DFT results

## the reaction Ru(EtCp)(dmpd)* → Ru(cyclo[C(CHCH3)CHCHCHCH])(dmpd)* + H* on Ru(0001) precovered with 0.6 (EtCp) per nm², 1.59 nm² cell, dmpd: 2,4-dimethylpentadienyl
harmonic transition-state theory on optB88-vdW//rev-vdW-DF2 results
remark: the same calculation in rev-vdW-DF2 missed its lab check on clean surfaces' barriers; any barrier to entering the layer is left out; may be too fast, as any rise to the separated fragments isn't counted
base-10 logarithm of the reaction probability per incident gas molecule at 300 °C, if not blocked by the layer: 0.0

## decomposition of surface-bound HCOOH to surface-bound CHOH and O on Mo(110) with 10.7 coadsorbed F atoms per nm², slab cell with a surface area of 1.12 nm²
harmonic transition-state theory on r2SCAN+rVV10//rev-vdW-DF2 results
remark: the same calculation in rev-vdW-DF2 missed its lab check on clean surfaces' barriers; the layer has a lower arrangement that the search missed; the layer rearranges into a higher form than its reference, and a lower one may exist; the barrier may be far too high, as the top wasn't joined to the reactant; any barrier to entering the layer is left out; no saddle, as the path falls straight to the products
base-10 logarithm of the reaction probability per incident gas molecule at 300 °C, if not blocked by the layer: 0.0